DFT results

Task: estimate the RPBE//rev-vdW-DF2 result for the reaction Ni(tmeda)Cl2* → Ni(tmeda)Cl* + Cl* on Al/Ni-terminated NiAl(110) precovered with 3.0 CH3CH(CH2)CH3 per nm² (1.64 nm² cell, tmeda: tetramethylethylenediamine) (remark: the barrier may be far too high, as the path may not begin at the reactant's lowest pose; may be bound too weakly, as this method favours another spin).
Answer: ΔΔE_TS (covered − clean, each vs. gas phase) 2.21 eV

Q: What does DFT-PBEsol give for Ruddlesden-Popper Sr₅Ti₄O₁₃ supercell of 2 formula units with 2 Al for Ti and 1 O vacancy (most stable ordering found, fully relaxed to zero stress, space group C2, a ≤ b in the undistorted Ruddlesden-Popper cell) (remark: not checked against measurements; the cell is polar, so this may be a frozen ferroelectric's response; includes local shifts around the defects)?
A: The polarization P from ionic displacements and formal charges is 3.3 μC cm⁻².